First-principles data

With r2SCAN, we obtain for KLiNb2O6 (C2) (biaxially strained by +0.8% in the (001) plane) (remark: doubtful) a hole effective mass mh* harmonically averaged over directions of 1.888 m₀.
With PBE0@PBE, we obtain for In4SSe3 (P3m1) (+2.4% (0001) biaxial strain, out-of-plane dimension fixed) a calculated direct band gap of 0.827 eV.
With LAK, we obtain for Co4GeSi3 (Pm) (remark: doubtful: it includes the strain energy of another functional's geometry) a heat of formation of -0.13 eV per atom.
With HSE06@PBE, we obtain for Ag2Al2S3Se (C2) (biaxially strained by -3% in the (001) plane) a calculated band gap Eg of 2.98 eV.